{"formula": "aqueous cleavage of the Si-N bond of Si(NH2)2-NH in the ring Si(NH2)2NH(SiH2NH) (a cluster model of silicon nitride) by F⁻", "case": "3 further explicit waters, etchant at 1 mol/L, associative path", "xc": "ωB97M-V/SMD//B3LYP-D4", "remark": "this method missed its lab check; ωB97M-V's Si-N barriers are far below those from measured etch rates", "gas-phase electronic part of the Gibbs energy barrier at 25 °C [kJ/mol]": -59.4, "continuum solvation part of the Gibbs energy barrier at 25 °C [kJ/mol]": 42.3, "zero-point part of the Gibbs energy barrier at 25 °C [kJ/mol]": 12.4, "thermal enthalpy part of the Gibbs energy barrier at 25 °C [kJ/mol]": -4.1, "entropic (-TΔS) part of the Gibbs energy barrier at 25 °C [kJ/mol]": 63.4}
{"formula": "OH⁻-mediated Si–Ge bond scission in the SiGe model cluster SiH(SiH3)2-GeH3 in water", "case": "3 further explicit waters, etchant at 1 mol/L, associative path", "xc": "ωB97M-V/SMD//B3LYP-D4", "remark": "this method missed its lab check; ωB97M-V's barriers for Ge and SiGe are far above those from measured etch rates", "gas-phase electronic part of the Gibbs energy barrier at 25 °C [kJ/mol]": -99.0, "continuum solvation part of the Gibbs energy barrier at 25 °C [kJ/mol]": 88.6, "zero-point part of the Gibbs energy barrier at 25 °C [kJ/mol]": 10.5, "thermal enthalpy part of the Gibbs energy barrier at 25 °C [kJ/mol]": -1.4, "entropic (-TΔS) part of the Gibbs energy barrier at 25 °C [kJ/mol]": 58.1}
{"formula": "aqueous oxidation of the Si-Si bond of SiH3-SiH3 (a cluster model of silicon) by peracetic acid", "case": "3 further explicit waters, etchant at 1 mol/L, one-step oxidation", "xc": "ωB97M-V/SMD//B3LYP-D4", "remark": "this method missed its lab check", "gas-phase electronic part of the Gibbs energy barrier at 25 °C [kJ/mol]": 123.4, "continuum solvation part of the Gibbs energy barrier at 25 °C [kJ/mol]": -55.9, "zero-point part of the Gibbs energy barrier at 25 °C [kJ/mol]": 1.7, "thermal enthalpy part of the Gibbs energy barrier at 25 °C [kJ/mol]": 0.0, "entropic (-TΔS) part of the Gibbs energy barrier at 25 °C [kJ/mol]": 47.9}
{"formula": "acid-promoted hydrolysis of the Ta–N linkage in TaO(OH)2-NHTaO(OH)2, a molecular model of surface-oxidised tantalum nitride, by H3O⁺ in the aqueous phase", "case": "3 further explicit waters, etchant at 1 mol/L, hydrolysis", "xc": "ωB97M-V/SMD//B3LYP-D4", "remark": "this method missed its lab check; the metal has fewer neighbors than in many solids, so may react far more easily than its film; the metal may hold too few waters; ωB97M-V's barriers on metals are below measured ones; forms with a further bridge, which can be much lower, were left out", "gas-phase electronic part of the Gibbs energy barrier at 25 °C [kJ/mol]": 36.2, "continuum solvation part of the Gibbs energy barrier at 25 °C [kJ/mol]": 13.5, "zero-point part of the Gibbs energy barrier at 25 °C [kJ/mol]": -6.9, "thermal enthalpy part of the Gibbs energy barrier at 25 °C [kJ/mol]": 0.0, "entropic (-TΔS) part of the Gibbs energy barrier at 25 °C [kJ/mol]": -0.7}
{"formula": "aqueous cleavage of the Si-C bond of Si(OH)3-CH=CH2 (a cluster model of a low-k film, as made or after a plasma) by acid hydrolysis with H3O⁺", "case": "3 further explicit waters, etchant at 1 mol/L, direct path with no adduct", "xc": "ωB97M-V/SMD//B3LYP-D4", "remark": "this method missed its lab check; probably too high, as the hydronium must stay beside the bond", "gas-phase electronic part of the Gibbs energy barrier at 25 °C [kJ/mol]": 36.7, "continuum solvation part of the Gibbs energy barrier at 25 °C [kJ/mol]": 39.1, "zero-point part of the Gibbs energy barrier at 25 °C [kJ/mol]": 5.0, "thermal enthalpy part of the Gibbs energy barrier at 25 °C [kJ/mol]": -5.4, "entropic (-TΔS) part of the Gibbs energy barrier at 25 °C [kJ/mol]": 63.9}
{"formula": "aqueous-phase Si–N bond scission by F⁻/NH4⁺ in the SiN_x model cluster Si(NH2)3-NHSiH3", "case": "3 further explicit waters, etchant at 1 mol/L, its parts already together, associative path", "xc": "ωB97M-V/SMD//B3LYP-D4", "remark": "this method missed its lab check; probably overstates the barrier, as another protonated group would leave first; ωB97M-V's Si-N barriers are far below those from measured etch rates", "gas-phase electronic part of the Gibbs energy barrier at 25 °C [kJ/mol]": 113.3, "continuum solvation part of the Gibbs energy barrier at 25 °C [kJ/mol]": -41.6, "zero-point part of the Gibbs energy barrier at 25 °C [kJ/mol]": -12.5, "thermal enthalpy part of the Gibbs energy barrier at 25 °C [kJ/mol]": -1.9, "entropic (-TΔS) part of the Gibbs energy barrier at 25 °C [kJ/mol]": 4.0}
{"formula": "Si–N bond scission by aqueous HF/CH3COOH in the SiN_x model cluster Si(NH2)3-NH2", "case": "3 further explicit waters, etchant at 1 mol/L, its parts already together, associative path", "xc": "ωB97M-V/SMD//B3LYP-D4", "remark": "this method missed its lab check; ωB97M-V's Si-N barriers are far below those from measured etch rates", "gas-phase electronic part of the Gibbs energy barrier at 25 °C [kJ/mol]": 59.3, "continuum solvation part of the Gibbs energy barrier at 25 °C [kJ/mol]": -29.9, "zero-point part of the Gibbs energy barrier at 25 °C [kJ/mol]": 2.9, "thermal enthalpy part of the Gibbs energy barrier at 25 °C [kJ/mol]": -4.7, "entropic (-TΔS) part of the Gibbs energy barrier at 25 °C [kJ/mol]": 11.7}
{"formula": "silicon–carbon bond scission by the OH⁻ ion in water for SiC or SiCO modeled as the cluster Si(CH2SiH3)2F-CH2SiH3", "case": "3 further explicit waters, etchant at 1 mol/L, associative path", "xc": "ωB97M-V/SMD//B3LYP-D4", "remark": "this method missed its lab check", "gas-phase electronic part of the Gibbs energy barrier at 25 °C [kJ/mol]": -55.8, "continuum solvation part of the Gibbs energy barrier at 25 °C [kJ/mol]": 91.7, "zero-point part of the Gibbs energy barrier at 25 °C [kJ/mol]": 9.8, "thermal enthalpy part of the Gibbs energy barrier at 25 °C [kJ/mol]": -1.7, "entropic (-TΔS) part of the Gibbs energy barrier at 25 °C [kJ/mol]": 58.6}